α-quartz silicon(IV) oxide, Cu(i)–Mg(Si) pair, charge -1, atom: Cu with 4 O at 1.98 to 2.53 Å, part of the defect by PBEsol ΔSCF on r2SCAN geometries (remark: such values missed their lab check, which had only other elements) => Cu 2p binding energy minus that of interstitial copper in charge state +1 -2.64 eV